* SiC (space group F-43m, cubic), Li in an interstitial site at the intrinsic (111) stacking fault, q = +1: r2SCAN (VASP) (remark: not checked against measurements; uncertain by about 0.01 eV from the potential step across the fault) minimum segregation energy over sites in the planar fault, for the side of the polar fault on which the defect has the lower energy, negative if bound to the fault 0.241 eV, minimum segregation energy over sites near the planar fault, for the side of the polar fault on which the defect has the lower energy, negative if bound to the fault 0.002 eV
* Ru (space group P6_3/mmc, hexagonal), Y solute atom at an Ru lattice site near the I1 SF on (0001): PBEsol on r2SCAN geometries (remark: not checked against measurements; the reference site may not be converged) segregation energy at the site closest to the fault plane (negative = bound) -0.616 eV
* InN (space group P63mc), C on In's site at the I1 stacking fault on (0001), charge +1: DFT (r2SCAN) (remark: not checked against measurements) dopant segregation energy at the site closest to the fault plane, taken from the side of the polar fault with the lower dopant energy, negative values meaning segregation is favored 0.183 eV, minimum segregation energy over sites near the planar fault, for the side of the polar fault on which the defect has the lower energy, negative if bound to the fault -0.003 eV
* Cu (space group Fm-3m, cubic), Cu vacancy at the (110) unstable stacking fault along the 1/2[1-10] slip path: PBEsol on r2SCAN geometries (remark: not checked against measurements) segregation energy at the site closest to the fault plane (negative = bound) -0.984 eV
* one arsenic atom incorporated on the silicon sublattice of CoSi at 0.6 Å below the Co/Si-terminated (100) face: RPBE on rescaled rev-vdW-DF2 geometries (remark: the same calculation in rev-vdW-DF2 missed its lab check on pure metals) segregation energy E_seg with respect to the same type of site at a depth of 4.4 Å (negative if this site is favoured) -0.86 eV
* Al3Sc (space group Pm-3m), Pd on Sc's site at the superlattice intrinsic stacking fault on (111), with a shift of 1/3[-1-12]: PBEsol on r2SCAN geometries (remark: not checked against measurements; the reference site may not be converged; a lower structure may be missing) segregation energy at the site closest to the fault plane (negative = bound) -0.362 eV
* W (space group Im-3m), Cu on W's site at the top of the slip by 1/2[11-1] on (112): DFT (r2SCAN) (remark: not checked against measurements; the reference site may not be converged) segregation energy at the site closest to the fault plane (negative = bound) -1.048 eV
* WSi2 (space group I4/mmm, tetragonal), Sn_Si at the (110) stacking fault, one half-crystal displaced by 1/4[1-11] relative to the other: RPBE on r2SCAN geometries (remark: not checked against measurements) segregation energy at the site closest to the fault plane (negative = bound) 0.102 eV, segregation energy at the lowest-energy site near the fault (negative = bound) -0.010 eV
* substitutional S at a lattice site 2.2 Å below the stepped Rh(211) surface, S displaced from the lattice site after relaxation: r2SCAN+rVV10 on rescaled rev-vdW-DF2 geometries (remark: the same calculation in rev-vdW-DF2 missed its lab check on pure metals; the slab may have a lower magnetic state; metastable, as the impurity lies over 1 eV lower away from the site; reference state: run without spin, though it may be magnetic) segregation energy E_seg with respect to the same type of site at a depth of 4.5 Å (negative if this site is favoured) -0.75 eV
* Ag (space group Fm-3m, cubic), substitutional Mo on the Ag site at the maximum of the generalized stacking fault energy (GSFE) curve for 1/6[11-2] slip on the (111) plane: DFT (r2SCAN) (remark: not checked against measurements) segregation energy at the site closest to the fault plane (negative = bound) 0.018 eV, segregation energy at the lowest-energy site near the fault (negative = bound) 0.001 eV, Δγ per 1% of sites (dilute random solution estimate) 1.2 mJ/m²
* CdTe (space group F-43m), interstitial Cu at the intrinsic stacking fault on (111), charge +1: HSE06 on r2SCAN geometries (remark: not checked against measurements) minimum segregation energy over sites in the planar fault, for the side of the polar fault on which the defect has the lower energy, negative if bound to the fault -0.014 eV
* Si (space group Fd-3m), interstitial Ni at the extrinsic stacking fault on (111), charge 0: HSE06 on r2SCAN geometries (VASP) (remark: not checked against measurements) E_seg at the lowest-energy site in or beside the fault (negative means bound) -0.268 eV
* InAs (space group F-43m, cubic), Bi_As at the (111) intrinsic stacking fault, q = 0: r2SCAN (VASP) (remark: not checked against measurements) segregation energy at the site closest to the fault plane (negative = bound) -0.007 eV, change in the fault energy per 1% of sites (of the As sites, estimated for a dilute random solution) 0.2 mJ/m²
* Ge in place of one Sc atom 2.6 Å below the Sc-terminated ScSi(010) surface, axes c < a < b: BEEF-vdW on rescaled rev-vdW-DF2 geometries (remark: the same calculation in rev-vdW-DF2 missed its lab check on pure metals; run without spin, though it may be magnetic; reference state: run without spin, though it may be magnetic) segregation energy E_seg with respect to the same type of site at a depth of 4.8 Å (negative if this site is favoured) -0.20 eV
* GaAs (space group F-43m), interstitial Cu at the extrinsic stacking fault on (111), charge +1: PBEsol on rescaled r2SCAN geometries (VASP) (remark: not checked against measurements; uncertain by about 0.005 eV from the potential step across the fault) energy of segregation from the guest's lower-energy side of the polar fault to its preferred site within or next to the fault (negative when bound) 0.000 eV
* Ge (space group Fd-3m, cubic), antimony on a germanium site at a coherent twin boundary (CTB) on (111), q = +1: HSE06 on r2SCAN geometries (VASP) (remark: not checked against measurements) segregation energy at the site closest to the fault plane (negative = bound) -0.046 eV
* GaN (space group P6_3mc, hexagonal), Li_i at the (11-20) prismatic stacking fault (PSF), fault vector 1/2[1-101], defect charge q = +1: HSE06 on r2SCAN geometries (remark: not checked against measurements) segregation energy at the lowest-energy site in the fault (negative = bound) -0.870 eV
* Ir (space group Fm-3m), Pd on Ir's site at the intrinsic stacking fault on (111): RPBE on r2SCAN geometries (remark: not checked against measurements) segregation energy at the site closest to the fault plane (negative = bound) -0.120 eV
* AlN (space group P6_3mc, hexagonal), Te_N at the (11-20) prismatic stacking fault, fault vector 1/2[1-101], defect charge q = +1: HSE06 on r2SCAN geometries (remark: not checked against measurements) segregation energy at the site closest to the fault plane (negative = bound) -1.126 eV
* Mo (space group Im-3m), interstitial H at the coherent twin boundary on (112): DFT (r2SCAN) (remark: not checked against measurements) segregation energy at the lowest-energy site in the fault (negative = bound) -0.549 eV
* ZnO (space group P6_3mc, hexagonal), interstitial hydrogen atom at an I₁-type stacking fault on (0001), q = +1: DFT (r2SCAN) (remark: not checked against measurements) minimum segregation energy over sites in the planar fault, for the side of the polar fault on which the defect has the lower energy, negative if bound to the fault -0.015 eV